Computed values

* tetragonal InHg2AgTe4 (I-42m): r²SCAN shear modulus G 14 GPa, modulus of elasticity 37 GPa
* Ca3Al2P4 (C2/c): r2SCAN+rVV10 shear modulus G 41 GPa, modulus of elasticity 100 GPa
* monoclinic TaSc2C2 (C2/c): r²SCAN shear modulus G 114 GPa, modulus of elasticity 272 GPa
* monoclinic Os2La5O12 (C2/m): r²SCAN shear modulus G 60 GPa, modulus of elasticity 159 GPa